Simulation summary

LDA (VWN) gives tantalum on the titanium site (site 3 of 3) in trigonal Al2VTi3C2 in P-3m1, trigonal (16.7% Ta-doped) a D(E) averaged from about 0.4 eV below to about 0.4 eV above E_F of 0.443 states/eV per atom.
r²SCAN+rVV10 predicts that the neutral sulfur self-interstitial in monoclinic Y5S7 in C2/m, monoclinic (36-atom host supercell) has a D(E) averaged from about 0.4 eV below to about 0.4 eV above E_F of 0.091 states/eV per atom.
SOGGA predicts that triclinic Bi2SnAu2 in P-1, triclinic has a D(E) averaged from about 0.4 eV below to about 0.4 eV above E_F of 0.425 states/eV per atom.
HSE06 gives orthorhombic AlAu2Pd3 in Cmmm, orthorhombic a D(E) averaged from about 0.4 eV below to about 0.4 eV above E_F of 0.223 states/eV per atom.
r²SCAN+D3(BJ)-ATM predicts that phosphorus on the nitrogen site (site 1 of 3) in monoclinic Hf4ScN5 in C2/m, monoclinic (1/15 substitution) has a D(E) averaged from about 0.4 eV below to about 0.4 eV above E_F of 0.270 states/eV per atom.
SCAN predicts that trigonal Pb2Sc6S in P-3m1, trigonal has a D(E) averaged from about 0.4 eV below to about 0.4 eV above E_F of 1.086 states/eV per atom.
LDA gives tetragonal CuAg2Ta in P4/mmm, tetragonal a D(E) averaged from about 0.4 eV below to about 0.4 eV above E_F of 0.527 states/eV per atom.
r2SCAN predicts that platinum on the copper site in tetragonal In2Cu4TiMg in P4/mmm, tetragonal (1/16 substitution) has a D(E) averaged from about 0.4 eV below to about 0.4 eV above E_F of 0.338 states/eV per atom.
HSE06 gives orthorhombic AlAu3Y4 in Pmm2, orthorhombic a D(E) averaged from about 0.4 eV below to about 0.4 eV above E_F of 0.666 states/eV per atom.
PBEsol predicts that monoclinic Ag3Br2Cl3 in Cm, monoclinic has a D(E) averaged from about 0.4 eV below to about 0.4 eV above E_F of 0.400 states/eV per atom and a ΔH_mix relative to Ag3Cl5 (C2/m) and Ag3Br5 (C2/m) of -0.051 meV atom⁻¹.
vdW-DF2 gives the neutral gold self-interstitial in tetragonal InAu3Zr4 in P4/mmm, tetragonal (32-atom host supercell) a D(E) averaged from about 0.4 eV below to about 0.4 eV above E_F of 0.941 states/eV per atom.
SCAN+rVV10 predicts that silicon on the carbon site in hexagonal AlV4C2P in P-6m2, hexagonal (1/8 substitution) has a D(E) averaged from about 0.4 eV below to about 0.4 eV above E_F of 0.501 states/eV per atom.
TM predicts that tetragonal Rh2RuTa in P4/mmm, tetragonal has a D(E) averaged from about 0.4 eV below to about 0.4 eV above E_F of 0.760 states/eV per atom.
HSE06 predicts that the neutral palladium self-interstitial in tetragonal Pd2SrSiAs in I4mm, tetragonal (25-atom host supercell) has a D(E) averaged from about 0.4 eV below to about 0.4 eV above E_F of 0.345 states/eV per atom.
r2SCAN predicts that neutral antisite manganese on the zirconium sublattice in orthorhombic ZrMnCuS4 in Imma, orthorhombic (28-atom host supercell) has a D(E) averaged from about 0.4 eV below to about 0.4 eV above E_F of 0.330 states/eV per atom, a spin polarization near the Fermi level of 91.84 %, a total spin moment m_s of the cell of 19 Bohr magnetons and a largest local magnetic moment (spin contribution) of 3.954 Bohr magnetons.
r2SCAN predicts that Cu substituting for Mn in MnAgAl2 in P4/mmm (1 in 8) has a D(E) averaged from about 0.4 eV below to about 0.4 eV above E_F of 0.322 states/eV per atom, a spin polarization near the Fermi level of -10.68 %, a total spin moment m_s of the cell of 20.2 Bohr magnetons and a largest local magnetic moment (spin contribution) of 3.194 Bohr magnetons.
r²SCAN+rVV10 gives copper on the gold site in tetragonal InAuNi2 in P4/mmm, tetragonal (1/8 substitution) (remark: doubtful: the average over energy may be far from the value at the Fermi level itself, and can even change the other way) a D(E) averaged from about 0.4 eV below to about 0.4 eV above E_F of 0.523 states/eV per atom.
HSE06 predicts that a neutral Ag-on-Pd antisite in SrPdAg4 in F-43m (24-atom cell) has a D(E) averaged from about 0.4 eV below to about 0.4 eV above E_F of 0.244 states/eV per atom.
r2SCAN gives indium on the tin site in orthorhombic SnGa2Y5 in Fmmm, orthorhombic (1/4 substitution) a D(E) averaged from about 0.4 eV below to about 0.4 eV above E_F of 0.879 states/eV per atom.
r²SCAN+SOC predicts that the neutral selenium vacancy (site 2 of 2) in monoclinic BiSc4AsSe2 in P2/m, monoclinic (32-atom host supercell) has a D(E) averaged from about 0.4 eV below to about 0.4 eV above E_F of 0.492 states/eV per atom.
r2SCAN predicts that a neutral nitrogen interstitial in tetragonal AlZr2Sc in P4/mmm, tetragonal (32-atom host supercell) has a D(E) averaged from about 0.4 eV below to about 0.4 eV above E_F of 0.891 states/eV per atom.
optB86b-vdW predicts that orthorhombic NiZr2Si3 in Fmmm, orthorhombic has a D(E) averaged from about 0.4 eV below to about 0.4 eV above E_F of 0.284 states/eV per atom.
v2-sregTM gives ruthenium on the rhodium site (next to 6 Co and 6 Rh) in hexagonal Co3Rh2 in P-6m2, hexagonal (25% Ru-doped) a D(E) averaged from about 0.4 eV below to about 0.4 eV above E_F of 1.141 states/eV per atom, a spin polarization near the Fermi level of -17.57 %, a total spin moment m_s of the cell of 10.07 Bohr magnetons and a largest local magnetic moment (spin contribution) of 1.810 Bohr magnetons.
r²SCAN+SOC gives the neutral nitrogen vacancy (site 3 of 5) in monoclinic Nb4Hf3C2N5 in Cm, monoclinic (42-atom host supercell) a D(E) averaged from about 0.4 eV below to about 0.4 eV above E_F of 0.324 states/eV per atom.
LDA gives orthorhombic IrNb in Pmma, orthorhombic a D(E) averaged from about 0.4 eV below to about 0.4 eV above E_F of 0.864 states/eV per atom.
r²SCAN+SOC gives tetragonal AlNb14Ti in P4/mmm, tetragonal a D(E) averaged from about 0.4 eV below to about 0.4 eV above E_F of 1.181 states/eV per atom.
r²SCAN+rVV10 gives manganese on the aluminum site in fluorite-type platinum dialuminide (1/16 substitution) a D(E) averaged from about 0.4 eV below to about 0.4 eV above E_F of 0.385 states/eV per atom, a spin polarization near the Fermi level of -3.32 %, a total spin moment m_s of the cell of 4.253 Bohr magnetons and a largest local magnetic moment (spin contribution) of 4.056 Bohr magnetons.
r²SCAN+SOC gives orthorhombic SnSi5 in Cmc2_1, orthorhombic a D(E) averaged from about 0.4 eV below to about 0.4 eV above E_F of 0.047 states/eV per atom.
optB88-vdW predicts that neutral antisite cobalt on the manganese sublattice (site 2 of 2) in hexagonal CoIrMn6 in P-6m2, hexagonal (24-atom host supercell) has a D(E) averaged from about 0.4 eV below to about 0.4 eV above E_F of 1.111 states/eV per atom.
HSE06 predicts that the neutral tantalum vacancy in cubic InNb6Ta in Pm-3, cubic (32-atom host supercell) has a D(E) averaged from about 0.4 eV below to about 0.4 eV above E_F of 0.860 states/eV per atom.
HSE06 gives monoclinic ordered In0.6Al0.4P in C2/m, monoclinic a D(E) averaged from about 0.4 eV below to about 0.4 eV above E_F of 0.345 states/eV per atom.
HSE06 predicts that potassium on the strontium site in orthorhombic In2IrSr in Cmcm, orthorhombic (1/8 substitution) has a D(E) averaged from about 0.4 eV below to about 0.4 eV above E_F of 0.423 states/eV per atom.